With r²SCAN ΔSCF on r²SCAN+rVV10 geometries, we obtain for a C atom (in a molecule with no bond to the surface; bonded to 2 H, N and C) of intact adsorbed (3-aminopropyl)triethoxysilane on amorphous SiO2 with 4.1 Si-CH3 per nm² (coverage 0.69 per nm²) (remark: not checked against measurements; one small patch, and a learned potential made the glass) a core-level C 1s binding-energy shift (relative to C bonded to 2 H, N and C in gaseous APTES) of -0.99 eV, an initial-state part of the C 1s shift (relative to C bonded to 2 H, N and C in gaseous APTES) of -0.17 eV and a final-state (screening) part of the C 1s shift (relative to C bonded to 2 H, N and C in gaseous APTES) of -0.82 eV.